* Heusler MnCo2Si, W_Mn, 1 out of 8: DFT-r2SCAN substitution energy E_sub 1.3 eV
* Sc5RuPd4 (110) surface (space group #123), film 6.9 angstroms in thickness: r2SCAN+SOC work function Φ 3.8 eV
* Ga5P3Se3 (space group #6), Te_Se (2-fold site), 1 out of 9: DFT-PBEsol substitution energy E_sub 0.6 eV
* ordered ZnS0.5Se0.5 (space group #6), Br_S (site 3 of 3), 1 out of 6: r2SCAN+D3(BJ) computed largest energy gap near the Fermi level 2.040 eV, computed ε(lowest unoccupied) − ε(highest occupied) 0.000 eV